At the DFT-PBEsol level, a neutral silicon-on-copper antisite defect (Si_{Cu}) (site 4 of 4) in Cu6InSi (Pmm2, no. 25) (32 atoms/cell) shows a N(E) within ~0.4 eV of EF of 0.258 states/eV per atom.

According to PET-OMAD-S (machine-learned potential), Cd4Mg2S5Te (Cm, no. 8) has a shear modulus (VRH average) of 16.07 GPa, a polycrystalline Young's modulus (Hill) of 43.84 GPa, a highest Gamma-point phonon wavenumber of the calculated cell of 361.2 1/cm, a Poisson's ratio νH in the Hill approximation of 0.364, a polycrystalline longitudinal elastic wave velocity vl of 4.202 km/s and an isotropic aggregate VS of 1.941 km/s.

At the r2SCAN+rVV10 level, the (100) surface of FeRhCo2 (I-4m2) (5.4 Å film) shows a net magnetization of 2.02 μ_B/atom.

At the HSE12s level, the (010) surface of Na2Cu2ZrS4 (C2/m) (3.7 Å film) shows an ionization potential (IP) of 5.90 eV.

At the DFT-HSE06 level, the (100) surface of Ga4NPAs2 (I-42m) (5.3 Å film) shows a calculated energy gap of 0.90 eV.

According to DFT-HSE06, Rh4Sc3Zn (R-3m, no. 166) (remark: doubtful: the k-mesh, or the interpolation on it, may be too coarse) has a N(E) within ~0.4 eV of EF of 0.245 states/eV per atom.

At the DFT-HSE06 level, the CuY3(110) surface (P4/mmm, no. 123) (9.8 Å thick) (remark: doubtful: it includes the strain energy of another functional's geometry) shows a surface energy σ of 0.95 J m⁻².

According to DFT-r2SCAN, the CoCu3Ni3(11-20) surface (R3m, no. 160) (4.9 Å thick) has a surface energy σ of 2.22 J m⁻².

At the DFT-r2SCAN level, an aluminum substitutional on magnesium (Al_{Mg}) in AgCl3Mg (P-31m, no. 162) (substituted fraction x = 1/6) shows a lattice parameter a of 6.588 Å, a unit-cell parameter c of 6.188 Å, a ⟨d⟩ from the doped site to its 6 NNs of 2.352 Å and a relative variation of the volume per atom of 1.124 %.

At the DFT (LDA) level, Cu2IrNi3 (P-3m1, no. 164) shows a N(E) within ~0.4 eV of EF of 1.314 states/eV per atom and a spin polarization P close to the Fermi level of -8.67 %.

At the DFT-PBEsol level, Al4NiRh2Ru (P4mm, no. 99) shows a V/N of 12.8 Å³/atom.

At the mTASK level, an antimony substitutional on selenium (Sb_{Se}) in BeSeTeZn (R3m, no. 160) (substituted fraction x = 1/7) shows a calculated widest DOS gap near the Fermi level EF of 2.868 eV.

According to DFT-HSE06, the Au2BaGa2(100) surface (I4/mmm, no. 139) (6.8 Å thick) has a N(E) within ~0.2 eV of EF of 0.466 states/eV per atom.

At the DFT-HSE06 level, the (001) surface of CaZnO2 (Pnma) (5.3 Å film) shows a calculated energy gap of 4.04 eV.

According to r2SCAN+SOC, CoIn5Yb (P4/mmm, no. 123) (remark: doubtful: the average over energy may be far from the value at the Fermi level itself, and can even change the other way) has a N(E) within ~0.4 eV of EF of 1.495 states/eV per atom.

According to DFT-PBEsol, F4H2K3Sc (C2/m, no. 12) has a highest Gamma-point phonon wavenumber of the calculated cell of 1207 1/cm.

At the DFT-HSE06 level, a neutral tellurium vacancy (V_{Te}) in SeSi3Te3Y8 (R-3m, no. 166) (30-atom cell, μi = μi(pure element)) (remark: doubtful: it includes the strain energy of another functional's geometry) shows a formation energy of 4.12 eV.

According to DFT-HSE06, a neutral indium-on-cobalt antisite defect (In_{Co}) in CoInS3Ti (P2_1/m, no. 11) (36-atom cell, μi = μi(pure element)) (remark: doubtful: it includes the strain energy of another functional's geometry) has a formation energy of 1.48 eV.

According to DFT-PBEsol, the Cl4CsH2Rb(100) surface (I422, no. 97) (10.7 Å thick) has an electron affinity χ of 1.69 eV.

At the DFT-r2SCAN level, the Ge2LaNi4(101) surface (I4/mcm, no. 140) (10.5 Å thick) shows a calculated energy gap of 0.00 eV.

At the DFT-r2SCAN level, the SrTe2(100) surface (I4/mcm, no. 140) (3.5 Å thick) shows a calculated smallest valence-to-conduction band gap at the same k-point of 1.083 eV.

At the DFT-PBEsol level, P substituting for Se (next to 1 Pb and 5 Sn) in PbSn3Se4 (Cmmm) (1 in 16) (remark: doubtful) shows a substitution energy E_sub of 1.09 eV.

At the DFT-HSE06 level, Bi2CaSc (R-3m, no. 166) shows a N(E) within ~0.2 eV of EF of 0.400 states/eV per atom and a mean Fermi velocity ⟨vF⟩ of 5.535 10⁵ m/s.

According to DFT-HSE06, MgZn5S5Se (R3m) has a lattice parameter a of 3.895 Å and a unit-cell parameter c of 57.35 Å.

At the DFT-PBEsol level, a neutral carbon vacancy (V_{C}) (next to 3 Nb and 3 Ta) in C4Nb3Ta5 (Cm, no. 8) (36-atom cell, μi = μi(pure element)) shows a formation energy of 3.10 eV.

At the DFT-r2SCAN level, Cd4GeSe6 (Cc) shows a calculated widest DOS gap near the Fermi level EF of 1.220 eV and a calculated energy gap between occupied and unoccupied states of 1.220 eV. When it is measured, the band gap is 1.77 eV (single crystal, direct, photocurrent quantum yield spectra).

At the DFT-r2SCAN level, a neutral magnesium-on-rhodium antisite defect (Mg_{Rh}) in MgO8Rh3Zn2 (R-3m, no. 166) (28 atoms/cell) shows a N(E) within ~0.4 eV of EF of 0.564 states/eV per atom.

At the PET-OMat-S+D3(BJ) (machine-learned potential) level, Cd3S3Te2Zn2 (I-4m2, no. 119) shows an E_form of -0.55 eV per atom.

According to DFT-PBEsol, WP4 (C2/c) has a frequency of the lowest Γ-point optical mode (negative values denote imaginary frequencies) of 122.4 1/cm.

According to r2SCAN+rVV10, Pb4S3Te (Cm, no. 8) has a calculated widest DOS gap near the Fermi level EF of 0.553 eV and a calculated energy gap between occupied and unoccupied states of 0.553 eV.

According to PET-OMat-S (machine-learned potential), a neutral tin vacancy (V_{Sn}) (8-fold site) in Au3Sn2Sr (P-1, no. 2) (24-atom cell, μi = μi(pure element)) has a formation energy of 1.15 eV.

According to PET-OMat-S (machine-learned potential), Bi substituting for Ge in Ti2PtNiGe2 (P-4m2) (1 in 8) has a substitution energy E_sub of 1.37 eV.